DFT results

Q: What does HSE06-D3(BJ)//r2SCAN+rVV10 give for the etch step *OH + *OH → *O + H2O(g) (H2O forming from OH and a neighbouring OH; once the site has reacted with 2 HBr) on adsorbate-free m-HfO2(001) (simulation cell with a 1.06 nm² cross-section parallel to the surface) (remark: not checked against measurements; the product is barely a minimum; the surface is metastable, as it has a lower form)?
A: The desorption energy of the gaseous product is 0.41 eV.

Q: What does r2SCAN+rVV10 give for the etch step (*O)SiF3 + H2S(g) → *OH + SiF3(SH)(g) (H2S breaking the last Si-O back bond; once the site has reacted with 2 HF) on SiO2 (amorphous, OH surface density 4.1/nm²) (Si site with initial Si-F bond lengths of 1.56, 1.57 and 1.57 Å and Si-O of 1.60 Å, cleavage of the 1.60 Å bond, 1.45 nm² surface cell) (remark: not checked against measurements; a better way to the gas may need less; one patch of a glass that a learned potential made; one site of one small amorphous model; the surface is metastable, as it has a lower form)?
A: The desorption energy of the gaseous product is 0.55 eV.

Task: estimate the r2SCAN+rVV10 result for the etch step (*Si)SiCl3 + Cl(g) → *Si• + SiCl4(g) (Cl• breaking the last Si-Si back bond; once the site has reacted with 2 HCl) on Si(100)-(2×1), with one H on each dimer atom (1.18 nm² cell) (remark: not checked against measurements; its electronic state is in doubt).
Answer: desorption energy of the gaseous product 0.34 eV

Q: What does rev-vdW-DF2//r2SCAN+rVV10 give for the reaction H* + H* → H2(g) (recombinative desorption; both atoms leave one Ge atom) with both atoms from the first of two neighbouring top atoms that aren't dimerised (GeH-H and GeH-H) on Ge(001)-(2×1)-H surface with the in-plane lattice strained −1.5% from its unstrained value (cell cross-section 2.48 nm² parallel to the surface) (remark: not checked against measurements; includes a rearrangement after desorption)?
A: The desorption energy of the gaseous product is -0.20 eV.

Task: estimate the rev-vdW-DF2//r2SCAN+rVV10 result for the etch step *NH2 + *NH → *N + NH3(g) (NH3 forming from NH2 and a neighbouring NH; once the site has reacted with 3 HCl) on bare β-Si3N4(0001) (1.50 nm² cell) (remark: not checked against measurements; the surface is metastable, as it has a lower form).
Answer: desorption energy of the gaseous product 1.84 eV

Task: estimate the RPBE//r2SCAN+rVV10 result for the etch step *MoF2 + *F → MoF3(g) (the Mo is an adatom, and takes F from the terrace) on (110) surface of molybdenum carrying 3.6 F per nm² on the terrace (simulation cell with a 1.12 nm² cross-section parallel to the surface) (remark: not checked against measurements; a structure isn't fully relaxed; its electronic state is in doubt; the open-shell product is less sure).
Answer: desorption energy of the gaseous product 2.67 eV

Q: What does HSE06-D3(BJ)//r2SCAN+rVV10 give for the reaction O-H* + Ta(NMe2)5 → O-Ta(NMe2)4* + HNMe2 (first ligand exchange) on hydroxylated α-Al2O3 substrate, (0001) face, bridging OH site density 15.3 nm⁻² (cell cross-section 1.37 nm² parallel to the surface) (remark: not checked against measurements; includes a rearrangement after desorption; other bonds change too)?
A: The desorption energy of the gaseous product is -0.65 eV.

Task: estimate the r2SCAN+rVV10 result for the etch step *NbF4 + *F → NbF5(g) (the Nb is an adatom, and takes F from the terrace) on (110) surface of niobium carrying 0.8 F per nm² on the terrace (simulation cell with a 1.23 nm² cross-section parallel to the surface) (remark: not checked against measurements; its electronic state is in doubt; other bonds change too).
Answer: desorption energy of the gaseous product (from its lowest adsorbed form found) 2.84 eV

Task: estimate the r2SCAN+rVV10 result for the reaction SiH4(g) + Cl* → H* + SiH3Cl(g) (exchange with a surface group; the two bonds swap partners) at a surface Si atom on Cl-covered Si(001)-2×1, with one P atom just under the site (2.36 nm² cell) (remark: not checked against measurements; includes a rearrangement after desorption).
Answer: desorption energy of the gaseous product -0.20 eV

Q: What does RPBE//r2SCAN+rVV10 give for the etch step *Ir + *OH + HCl(g) → *Ir-Cl + H2O(g) (HCl turning OH into H2O; once the site has reacted with 1 HCl) on adsorbate-free IrO2(110) (simulation cell with a 1.20 nm² cross-section parallel to the surface) (remark: not checked against measurements; a better way to the gas may need less; its electronic state is in doubt)?
A: The desorption energy of the gaseous product is 1.53 eV.

Task: estimate the rev-vdW-DF2//r2SCAN+rVV10 result for the etch step *ReCl3 + *Cl → ReCl4(g) (the Re is an adatom, and takes Cl from the terrace) on (0001) surface of rhenium carrying 3.8 Cl per nm² on the terrace (simulation cell with a 1.05 nm² cross-section parallel to the surface) (remark: not checked against measurements; the open-shell product is less sure; the path was followed in a higher electronic state).
Answer: desorption energy of the gaseous product 5.05 eV

Q: What does HSE06-D3(BJ)//r2SCAN+rVV10 give for the reaction H* + H* → H2(g) (recombinative desorption) at neighbouring atoms of two dimers in one row (Ge-H and Si-H) on otherwise clean germanium (001)-(2×1) surface (cell cross-section 2.56 nm² parallel to the surface) (remark: not checked against measurements; includes a rearrangement after desorption)?
A: The desorption energy of the gaseous product is -0.03 eV.

Task: estimate the r2SCAN+rVV10 result for the etch step *WOCl2 + *Cl → WOCl3(g) (the W is an adatom, and takes Cl from the terrace) on (110) surface of tungsten carrying 3.5 Cl per nm² on the terrace (simulation cell with a 1.13 nm² cross-section parallel to the surface) (remark: not checked against measurements; the open-shell product is less sure; the product is barely a minimum).
Answer: desorption energy of the gaseous product 5.18 eV

Q: What does RPBE//r2SCAN+rVV10 give for the etch step *Ga + *NH2 + HF(g) → *Ga-F + NH3(g) (HF turning NH2 into NH3) on slab of GaN(0001) passivated with NH2 on ¾ of its uppermost Ga atoms and NH3 on the remaining ¼ (simulation cell with a 1.05 nm² cross-section parallel to the surface) (remark: not checked against measurements; includes a rearrangement after desorption; the polar slab has an unscreened field)?
A: The desorption energy of the gaseous product is -2.28 eV.

Q: What does HSE06-D3(BJ)//r2SCAN+rVV10 give for the etch step *Al + *NH2 + HF(g) → *Al-F + NH3(g) (HF turning NH2 into NH3) on AlN(0001), with NH2 on three in four of the top Al atoms and NH3 on the rest (1.00 nm² cell) (remark: not checked against measurements; includes a rearrangement after desorption; the polar slab has an unscreened field)?
A: The desorption energy of the gaseous product is -1.19 eV.

Q: What does rev-vdW-DF2//r2SCAN+rVV10 give for the etch step *OH + *OH → *O + H2O(g) (H2O forming from OH and a neighbouring OH; once the site has reacted with 2 HCl) on pristine (101) facet of anatase TiO2 (simulation cell with a 1.16 nm² cross-section parallel to the surface) (remark: not checked against measurements)?
A: The desorption energy of the gaseous product is 0.61 eV.